DFT results

Compound; Symmetry; Case; Functional; Remark; Substitutional energy [eV]
tetragonal barium magnesium germanide BaMg₂Ge₂; I4/mmm, No. 139; tin substitutional on magnesium, site fraction 1/10; PET-OMat-S (machine-learned potential); -; 0.7
tetragonal intermetallic PtAl₅; I4/mcm, No. 140; cobalt substitutional on platinum, site fraction 1/4; GGA-PBEsol; -; 0.9
hexagonal intermetallic YbHg₂; P6/mmm, No. 191; lanthanum substitutional on ytterbium, site fraction 1/12; vdW-DF2; -; 0.0
cubic gadolinium copper antimonide Gd₃Cu₃Sb₄; I-43d, No. 220; tin substitutional on antimony, site fraction 1/16; MACE-MPA-0 (machine-learned potential); -; 0.6
trigonal chromium vanadium telluride Cr₄VTe₈; P-3m1, No. 164; antimony substitutional on tellurium (4-fold site), site fraction 1/16; TM; doubtful: it includes the strain energy of another functional's geometry; 0.7
full-Heusler AlFeCo₂; -; gallium substitutional on aluminum, site fraction 1/8; r²SCAN; -; 0.6
copper; -; antimony at a substitutional site, site fraction 1/27; HSE; doubtful: it includes the strain energy of another functional's geometry; 0.2
tetragonal intermetallic MnFe₂Co₂Ni₇; P4/mmm, No. 123; platinum substitutional on cobalt, site fraction 1/8; PET-OMat-S (machine-learned potential); -; -0.4
In4Al3Sb7; Imm2; Cd substituting for In (site 2 of 2), 1 in 8; r²SCAN+rVV10+SOC; doubtful: it includes the strain energy of another functional's geometry; 0.6
cubic yttrium hexaboride; Pm-3m, No. 221; sodium substitutional on yttrium, site fraction 1/8; GGA-PBEsol; doubtful; 1.5
CaZn3Al; I4mm; Ni substituting for Zn (4-fold site), 1 in 15; AM05; doubtful: it includes the strain energy of another functional's geometry; -0.1
tetragonal cobalt gold telluride Co₂AuTe₄; I4₁/amd, No. 141; selenium substitutional on tellurium, site fraction 1/16; r²SCAN; -; -0.1
tetragonal barium lanthanum zinc oxide BaLa₂ZnO₅; I4/mcm, No. 140; gallium substitutional on zinc, site fraction 1/4; MACE-MPA-0+D3(BJ) (machine-learned potential); -; -0.8
tetragonal rubidium titanium fluoride Rb₂TiF₅; P4/mmm, No. 123; ruthenium substitutional on titanium, site fraction 1/4; WC; -; 6.4
monoclinic In₃Se₂S; C2/m, No. 12; iodine substitutional on sulfur, site fraction 1/6; rev-vdW-DF2; doubtful: it includes the strain energy of another functional's geometry; 0.4
trigonal calcium manganese iodide CaMn₂I₆; P-31m, No. 162; selenium substitutional on iodine, site fraction 1/18; rVV10; -; 1.2